## Sc<sub>6</sub>Ta<sub>3</sub>C<sub>6</sub>S<sub>2</sub>Br [P-3m1]
a calculation of the electrons' pair interaction (RPA screening on LDA's bands) results
Coulomb parameter μ: 0.20